Calculated properties

Crystal	Symmetry	System	Theory	Remark	Result
hydroxylated α-Al2O3(0001), with 15.3 bridging OH per nm²	-	reaction O-AlH2(NMe3)* + H2O → O-AlH(OH)(NMe3)* + H2 (co-reactant's ligand exchange; following O-H* + AlH3(NMe3) → O-AlH2(NMe3)* + H2; the grafted Al is bonded to one O and one OH of the surface), 1.37 nm² cell	RPBE//r²SCAN+rVV10	r2SCAN+rVV10 missed its lab check on barriers	activation barrier (from the adsorbed state) 0.66 eV; transition-state energy (relative to the separated reactants) 0.42 eV; reverse barrier (from the adsorbed products) 1.16 eV
ZnSe (F-43m) with Br on 3.12% of the Se sites (6.9×10²⁰ cm⁻³)	-	periodic array of neutral dopants, at the undoped r2SCAN lattice	r²SCAN	not checked against measurements; rough, as the carriers share unlike valleys	mean linear lattice strain if the cell were freed 0.436 %; linear lattice strain per dopant density 6.35 Å³; computed change in the band gap from the dopants' lattice strain alone -0.056 eV
amorphous ZrF4	-	reaction Zr* + 4 F* + 4 HNMe2(g) → Zr vacancy + Zr(NMe2)4(g) + 4 HF(g) at a top Zr atom (originally bonded to 6 F), 1.39 nm² cell	HSE06-D3(BJ)//r²SCAN+rVV10	r2SCAN+rVV10 missed its lab check on which materials etch; one site of one small amorphous model	overall reaction energy per atom removed 7.36 eV
CoSi2	Fm-3m	F interstitial defect, metastable site, F coordinated by 2 Si, Co host atoms relaxed off their lattice sites, 1.07 Å from nearest ideal Co site	RPBE on rescaled r²SCAN geometries	not checked against measurements	relative energy (above r2SCAN's most stable site, which has F next to 2 Si, host Co displaced off the lattice sites; without zero-point energy) 0.06 eV
Cl2 on clean Cu(100)	-	coverage 0.99 per nm², reacted: split into 2 × Cl (on Cu), 1 Cl-Cl bond opened	r²SCAN+rVV10	-	net Bader charge on the adsorbate's original atoms -1.14 e; work function change on adsorption 0.11 eV
short-circuited Ru(0001)/HfO2(111)/Ru(0001) capacitor with a polar Pca2_1 film	-	6 cation planes thick, hcp Ru strained to fit the film, abrupt single-domain model, polarization counted from cubic fluorite, polarized from bottom to top, with one O vacancy just under cation plane 2 from the bottom (by its place in the cubic fluorite), on a site that is threefold in the bulk, one per 45 Å², neutral cell, planes counted from the interface that the polarization points away from	r²SCAN+rVV10	not checked against measurements; the defect may be spread over several sites	mean cation Bader charge in cation plane 1 2.50 e; mean cation Bader charge in cation plane 2 2.65 e; mean cation Bader charge in cation plane 3 2.66 e; mean cation Bader charge in cation plane 4 2.66 e; mean cation Bader charge in cation plane 5 2.66 e; mean cation Bader charge in cation plane 6 2.51 e
amorphous In-Zn-O with In:Zn = 1:1	-	Zn atom (bonded to 4 O; 3.55 Å from the defect) at interstitial H (charge -1; as a hydroxyl; nearest metals In at 2.5 Å, In at 2.7 Å, In at 2.8 Å, In at 2.8 Å and In at 3.1 Å)	r²SCAN	not checked against measurements; a learned potential made the glass; it may ionize in a larger cell; metals trap two of the electrons, and in HSE06 such forms are almost never as stable as charge +1; without the cell's charged background, about 0.2 eV higher per unit of positive charge; with the core hole its sign may differ	initial-state Zn 1s binding-energy shift (relative to its element's mean in the defect-free film) -0.06 eV; initial-state Zn 1s binding-energy shift (relative to the same atom without the defect) -0.06 eV
the gas-phase reaction MoH2Cp2 + SiF(OSiH3)3 → MoH2CpF + Si(OSiH3)3(cyclo[CHCHCHCHCH])	-	second reactant: a molecular model of a fluoride; surface modeled: silica	PBE0-D3(BJ)//ωB97X-D3(BJ)	not checked against measurements; the saddle lies below the separated products	activation enthalpy at 298 K (from separated reactants, singlet path) 190.8 kJ/mol
α-AlF3(01-12) (CN = 5 site)	-	reaction Al* + 3 F* + DME(g) → Al vacancy + AlF3(DME)(g) (DME = 1,2-dimethoxyethane) at a top Al atom (originally bonded to 5 F), surface unit cell of 1.92 nm²	rev-vdW-DF2//r²SCAN+rVV10	not checked against measurements	overall reaction energy per atom removed 3.27 eV
thermal ALD of TaSi2 on Si-terminated TaSi2(10-12) from TaH3Cp2, then Si2Cl6, then H2	-	doses: 10 Pa for 2 s then 100 Pa for 10 s then 100 Pa for 10 s, with 5 s purges	a mean-field microkinetic model on RPBE//rev-vdW-DF2 (worse than guessing on published processes)	this model missed its lab check; the model has no sink for the precursor's carbon, so any that stays limits growth; saturation is unsure, as dense layers rebuild the surface; no growth of TaSi2; that may be false, as this functional puts deposition too far uphill	net Si growth per cycle (400 °C) 0.00 atoms/nm²; net Ta growth per cycle (400 °C) 0.00 atoms/nm²
Ta2AlC	P63/mmc	Ir migration by the vacancy mechanism, on Al's site, paired with a vacancy of Al	RPBE on r²SCAN geometries	not checked against measurements; activation energies built on it missed their lab check	migration barrier (within the (001) plane) 0.80 eV; top of the highest hop in which the guest moves (above the lowest guest-vacancy pair) 0.80 eV
Al7GaN8	Cm	Mg interstitial defect, ordered alloy	r²SCAN with HSE06 band edges	a lower state may be missing; the carriers may be the host's own; the host's gap may be too narrow	transition level above valence band (+2/0) 4.16 eV; transition level below conduction band (+2/0) 1.07 eV
Ta	Im-3m	W randomly substituted for Ta, 25.0 defects per 100 lattice sites, static lattice, directionally averaged	LDA + Kubo-Greenwood on PBEsol geometries	-	residual resistivity 7.1 μΩ cm; residual resistivity per defect concentration 0.28 μΩ cm per % of sites
aqueous SnF3-OSn(OH)3 + F⁻ reaction (Sn–O cleavage, SnO2 cluster model)	-	3 additional explicit water molecules, 1 M etchant, pathway in which the metal first binds the incoming group	B3LYP-D4/C-PCM	this method missed its lab check; rough, as its top isn't a saddle; the metal has fewer neighbors than in many solids, so may react far more easily than its film; the metal may hold too few waters; ωB97M-V's barriers on metals are below measured ones; forms with a further bridge, which can be much lower, were left out	Gibbs energy rise at 25 °C (between the two points that set ωB97M-V's barrier) 83.0 kJ/mol
non-crystalline LaAlO3	-	reaction La-O + H2 → La-H + H-O of one molecule with one La-O bond, single representative site, r(La–O) = 2.64 Å, 7 O on the attacked La, 2 Al + 1 La on the leaving O, angles to the bond 92°/113°	PBE0-D3(BJ) on r²SCAN+rVV10 geometries	a learned potential made the glass	computed gap of the cell at Γ (before the molecule comes) 5.87 eV; computed gap of the cell at Γ (with the molecule beside it, before it reacts) 5.91 eV
amorphous In-Ga-Zn-O (In:Ga:Zn = 3:2:1)	-	O atom (bonded to 3 In and 1 Ga at 1.86 to 2.32 Å), pristine, quenched model 6	HSE06 on r²SCAN geometries	such values missed their lab check; a learned potential made the glass	quadrupole coupling C_Q of ¹⁷O -3.63 MHz
AsGa	-	Zn–vacancy defect pair (Zn(Ga)–Vac(As)), net magnetization 0 μB (q = +2), 1 μB (q = +1)	HISS	one charge is never the lowest (negative U); such values missed their lab check	emission width at 0 K (electron capture at charge +2) 0.11 eV
a-SiCN:H (21 at.% H, Si46N32C26H28)	-	reaction Si-H + H2 → Si-H + H2 of one molecule with one Si-H bond, cleavage of one 1.49 Å bond chosen for a low-lying transition state, between an attacked Si bonded to 1 H, 1 N and 2 C and a leaving H bonded to 1 Si	transition-state theory on r²SCAN+rVV10	not checked against measurements; the glass is a bond-switching model; other bonds change too; this glass's gap and easiest reactions may be those of defects; may be several orders of magnitude too high; no tunnelling or back reaction	log10 of the rate constant in s⁻¹ (once the molecule is beside the bond, 25 °C) -29.3; log10 of the rate per bond in s⁻¹ (in equilibrium with the gas at 1 bar, 25 °C) -30.7
Co(tmeda)Cl2* + Al* → Co(tmeda)Cl* + AlCl* on the Co(0001) surface	-	tmeda: tetramethylethylenediamine	harmonic transition-state theory on r²SCAN+rVV10//rev-vdW-DF2	the same calculation in rev-vdW-DF2 missed its lab check on barriers; a bond is so stretched that an adsorbate may be little more than its pieces; only an estimate, as no saddle converged	log10 of the forward rate constant in s⁻¹ (200 °C, per site at unit coverages) 11.0; log10 of the forward rate constant in s⁻¹ (300 °C, per site at unit coverages) 11.4; log10 of the forward rate constant in s⁻¹ (400 °C, per site at unit coverages) 11.7
hydroxylated wurtzite ZnO(0001), with 5.6 bridging OH per nm²	-	Zn atom (bonded to 2 C, and to O and 2 Zn of the surface) of intact adsorbed ZnEt2, coverage 0.92 per nm²	r²SCAN+rVV10	the slab has an unscreened polarization field; at best metastable, as a reacted form is lower; a bond of the surface opens	shortest bond length Zn-C 2.02 Å; longest bond length Zn-C 2.09 Å; bond length Zn-O (to the surface) 1.91 Å; shortest bond length Zn-Zn (to the surface) 2.60 Å; longest bond length Zn-Zn (to the surface) 2.63 Å; height above the adsorbate-free surface's top heavy atom 0.6 Å
amorphous In2O3	-	11 non-hydroxyl O atoms (those within 4 Å of the defect) at interstitial H (charge -1; as a hydroxyl; nearest metals In at 2.5 Å, In at 2.6 Å, In at 2.8 Å, In at 2.9 Å and In at 3.3 Å)	r²SCAN	not checked against measurements; a learned potential made the glass; it may ionize in a larger cell; metals trap two of the electrons, and in HSE06 such forms are almost never as stable as charge +1; without the cell's charged background, about 0.2 eV higher per unit of positive charge	mean initial-state O 1s binding-energy shift (relative to the same atoms without the defect) -0.25 eV
zinc-blende GeSi	F-43m	W on Ge's site, ordered model, charge -2, no free-carrier scattering, 1e20 defects/cm³	HSE06 (partly with r²SCAN force constants) + T-matrix and Boltzmann transport	the same calculation in r2SCAN missed its lab check on dopants that give free carriers; from a small supercell, whose images affect the defect strongly; the real, disordered material conducts heat much less well	lattice thermal conductivity at 300 K (free paths limited by boundaries to 20 nm) 7.43 W/(m K); lattice thermal conductivity at 300 K (free paths limited by boundaries to 100 nm) 14.5 W/(m K); lattice thermal conductivity at 300 K (free paths limited by boundaries to 1000 nm) 24.8 W/(m K)
WOF4(g) + 2 Al(CH3)3(g) → W(s) + 2 Al(CH3)F2(g) + CO(g) + 3 CH4(g)	-	-	rev-vdW-DF2	this method missed its lab check, putting depositions too far uphill	electronic reaction energy -3.30 eV; reaction free energy with each gas at 1 bar (200 °C) -4.97 eV; reaction free energy with each gas at 1 bar (300 °C) -5.30 eV; reaction free energy with each gas at 1 bar (400 °C) -5.63 eV
Ag interstitial in a-Ir45Ta55	-	optimized from starting points in the largest free-volume pockets, avg. over sites	PBEsol on r²SCAN geometries	not checked against measurements; a learned potential made the glass; other atoms move most in some hops	solution energy at the easiest hop's saddle (against bulk Ag) 3.17 eV
monoclinic HfO2	P2_1/c	La–N defect pair (La(Hf)–N(O)), charge -1, spin 1/2, on the O site with 4 Hf at a mean 2.20 Å, about C1 symmetry, nucleus: Hf with 6 O at 2.04 to 2.29 Å and 1 N at 2.22 Å, 2.22 Å from the atom with the most spin	HSE	this charge is never the stable one	net spin on the atom (in its Voronoi cell) -0.004 electrons; net d spin on the atom (in its PAW sphere) -0.006 electrons
wurtzite AlN	P63mc	Be on Al's site next to Y on Al's site, charge 0, spin 1/2, about C1 symmetry, nucleus: N with 4 Al at 1.85 to 1.90 Å, 2.83 Å from the atom with the most spin	r²SCAN on HSE06 geometries	-	quadrupole coupling eQVzz/h of ¹⁴N -0.25 MHz; net spin on the atom (in its Voronoi cell) 0.028 electrons
amorphous In-Ga-O with In:Ga = 1:1	-	Ga atom (bonded to 5 O; 3.78 Å from the defect) at an O vacancy holding one H (charge +1; as H on metal; the missing O was bonded to 2 In and 2 Ga; nearest metals Ga at 1.6 Å, In at 2.2 Å, In at 2.3 Å, Ga at 2.6 Å and Ga at 3.6 Å)	HSE06 on r²SCAN geometries	such values missed their lab check; a learned potential made the glass	quadrupole coupling C_Q of ⁷¹Ga -16.4 MHz
amorphous In-Ga-Zn-O (In:Ga:Zn = 4:1:1)	-	In atom (bonded to 6 O; 3.70 Å from the defect) at an O vacancy with one H 4.2 Å away (charge -1; as H on metal; the missing O was bonded to 1 In and 2 Ga; the metals nearest to the vacant site are Zn at 1.7 Å, In at 1.8 Å, In at 2.3 Å, In at 2.4 Å and Ga at 3.5 Å)	r²SCAN	such values missed their lab check, which had only other elements; a learned potential made the glass; metals trap two of the electrons, and in HSE06 such forms are almost never as stable as charge +1	quadrupole coupling C_Q of ¹¹⁵In -160 MHz; field-gradient asymmetry η 0.45
amorphous Ga-Zn oxide (Ga:Zn = 1:2)	-	O atom (bonded to 4 Zn; 3.07 Å from the defect) at interstitial H (charge +1; as a hydroxyl; nearest metals Ga at 2.4 Å, Zn at 2.5 Å, Zn at 2.5 Å, Zn at 2.7 Å and Zn at 2.7 Å)	LAK on r²SCAN geometries	such values missed their lab check; a learned potential made the glass; includes a lasting rearrangement of the glass	quadrupole coupling C_Q of ¹⁷O 2.13 MHz
perovskite (SrTiO3)_8 containing 1 Sr-site Ba and 1 Ti-site Hf	-	one quasi-random cell, stress-free, space group R3, pseudocubic axes a ≤ b ≤ c	GGA-PBEsol	not checked against measurements	lattice constant a 3.932 Å; lattice constant b 3.932 Å; lattice constant c 3.932 Å; volume per formula unit 60.78 Å³; mean bond angle at the anions that join octahedra 168.3 degrees
periodic (110) heterostructure of alternating SrTiO3 and SrHfO3 perovskite layers	-	m = 3, n = 1 alternating cation planes, zero-stress cell, space group P21, pseudocubic axes with a ≤ b, one domain, 0 K, fixed strain	GGA-PBEsol	the same calculation in r2SCAN+rVV10 missed its lab check; the cell is polar, so this may be a frozen ferroelectric's response; omits the quantum motion that keeps real SrTiO3 non-polar	permittivity between fields of ±1 MV/cm (normal to the layers) 87.4; polarization induced by 1 MV/cm (normal to the layers) 7.65 μC/cm²; energy density stored at 1 MV/cm (normal to the layers) 3.83 J/cm³
gaseous Co(OMe)	-	name: methoxocobalt	G0W0@ωB97X-D3(BJ)//ωB97X-D3(BJ)	not checked against measurements; a ground state's spin is unsure; spin-contaminated	binding energy of occupied level 13 (counted from the highest, with levels of like energy grouped) 14.7 eV; binding energy of occupied level 14 (counted from the highest, with levels of like energy grouped) 14.8 eV; binding energy of occupied level 15 (counted from the highest, with levels of like energy grouped) 15.0 eV; binding energy of occupied level 16 (counted from the highest, with levels of like energy grouped) 21.2 eV; binding energy of occupied level 17 (counted from the highest, with levels of like energy grouped) 29.3 eV